crystal	symmetry	system	method	result	measured
FeRuO4	I41md	-	r²SCAN	crystal density 5.92 g cm⁻³; E_coh 5.05 eV atom⁻¹	-
Ti5VCrBi	Pmm2	-	r²SCAN	crystal density 6.57 g cm⁻³; E_coh 4.22 eV atom⁻¹; density of states at the Fermi energy 1.05 per eV per atom	-
monoclinic BaNi₂Cl₆ (barium nickel chloride)	P2₁/m	-	r2SCAN+U	crystal density 3.56 g cm⁻³; formation energy ΔE_cp relative to the most competing phases 61 meV atom⁻¹	-
trigonal BiSc₂AlTe₅ (bismuth scandium aluminum telluride)	P3m1	-	r2SCAN+rVV10	crystal density 5.68 g cm⁻³; formation energy ΔE_cp relative to the most competing phases 76 meV atom⁻¹; E_coh 3.93 eV atom⁻¹; density of states at the Fermi energy 0.24 per eV per atom	-
Bi2Se3	P21/m	-	r2SCAN+rVV10	crystal density 7.12 g cm⁻³; formation energy ΔE_cp relative to the most competing phases 13 meV atom⁻¹; E_coh 3.07 eV atom⁻¹	Bi2Se3 (R-3m): density 7.51 g/cm³ (298 K), cohesive energy 2.62 eV per atom (heats of formation)
rhombohedral ruthenium(VI) oxide	R3̄c	-	r2SCAN+rVV10	crystal density 5.78 g cm⁻³; E_coh 4.62 eV atom⁻¹; density of states at the Fermi energy 0.406 per eV per atom	-
tetragonal Pd-Hg compound Pd₂Hg₃	P4/nmm	-	r2SCAN+rVV10	crystal density 13.64 g cm⁻³; E_coh 2.37 eV atom⁻¹; density of states at the Fermi energy 0.349 per eV per atom	-
MgZnAlNbO6	R3	-	GGA-PBEsol	crystal density 5.05 g cm⁻³; formation energy ΔE_cp relative to the most competing phases 75 meV atom⁻¹	-
trigonal Ir-Cu-Ag compound IrCu₂Ag	P3̄	-	r²SCAN	crystal density 12.54 g cm⁻³; formation energy ΔE_cp relative to the most competing phases 82 meV atom⁻¹; E_coh 4.36 eV atom⁻¹; density of states at the Fermi energy 0.49 per eV per atom	-
monoclinic Sr₂LaAlO₅ (strontium lanthanum aluminum oxide)	C2	no spin	r2SCAN+U	crystal density 5.61 g cm⁻³	-
orthorhombic copper(II) metasilicate	Pbcn	-	r2SCAN+U	crystal density 4.17 g cm⁻³; formation energy ΔE_cp relative to the most competing phases 51 meV atom⁻¹	-
B20 PtAl	P213	-	r²SCAN	crystal density 12.70 g cm⁻³; formation energy ΔE_cp relative to the most competing phases -82 meV atom⁻¹; E_coh 5.75 eV atom⁻¹; density of states at the Fermi energy 0.14 per eV per atom	density 12.8 g/cm³ (X-ray)
cubic La-Co-Sn compound La₁₂Co₆Sn	Im3̄	-	GGA-PBEsol	crystal density 7.29 g cm⁻³; formation energy ΔE_cp relative to the most competing phases 8 meV atom⁻¹; density of states at the Fermi energy 0.73 per eV per atom	-
tetragonal Fe-Ga-Al compound FeGa₂Al	P4₂/m	-	r²SCAN	crystal density 5.99 g cm⁻³; formation energy ΔE_cp relative to the most competing phases -5 meV atom⁻¹; E_coh 3.63 eV atom⁻¹	-
rhombohedral Sc₃InN₄ (scandium indium nitride)	R3̄m	-	r²SCAN	crystal density 5.43 g cm⁻³; formation energy ΔE_cp relative to the most competing phases 65 meV atom⁻¹; E_coh 5.80 eV atom⁻¹	-
triclinic GaB (gallium boride)	P1	-	r²SCAN	crystal density 4.92 g cm⁻³; formation energy ΔE_cp relative to the most competing phases 66 meV atom⁻¹; E_coh 4.45 eV atom⁻¹; density of states at the Fermi energy 0.14 per eV per atom	-
tetragonal MnCrRuO₆ (manganese chromium ruthenium oxide)	P4₂nm	-	r2SCAN+U	crystal density 5.66 g cm⁻³; formation energy ΔE_cp relative to the most competing phases 3 meV atom⁻¹; density of states at the Fermi energy 0.19 per eV per atom	-
La3CuO5	C2/m	-	r²SCAN	crystal density 6.13 g cm⁻³; formation energy ΔE_cp relative to the most competing phases 35 meV atom⁻¹; E_coh 6.45 eV atom⁻¹	-
monoclinic GeW₂O₆	P2₁/c	-	r2SCAN+rVV10	crystal density 9.48 g cm⁻³; formation energy ΔE_cp relative to the most competing phases 46 meV atom⁻¹; E_coh 6.26 eV atom⁻¹	-
tetragonal MgPtMoO₆ (magnesium platinum molybdenum oxide)	P4₂nm	-	r²SCAN	crystal density 6.96 g cm⁻³; formation energy ΔE_cp relative to the most competing phases 82 meV atom⁻¹; E_coh 5.13 eV atom⁻¹	-
monoclinic In₂AlN₂ (indium aluminum nitride)	P2₁	no spin	r²SCAN	crystal density 5.83 g cm⁻³; E_coh 4.24 eV atom⁻¹; density of states at the Fermi energy 0.085 per eV per atom	-
triclinic ScMoSbO₆	P1̄	-	r²SCAN	crystal density 5.13 g cm⁻³; formation energy ΔE_cp relative to the most competing phases 17 meV atom⁻¹; E_coh 5.66 eV atom⁻¹	-
SnGeAs2	I-42d	-	r²SCAN	crystal density 5.53 g cm⁻³; formation energy ΔE_cp relative to the most competing phases 228 meV atom⁻¹; E_coh 3.04 eV atom⁻¹; density of states at the Fermi energy 0.21 per eV per atom	-
ThZr3Pt4	Cm	-	r²SCAN	crystal density 13.05 g cm⁻³; formation energy ΔE_cp relative to the most competing phases 38 meV atom⁻¹; E_coh 6.91 eV atom⁻¹; density of states at the Fermi energy 0.51 per eV per atom	-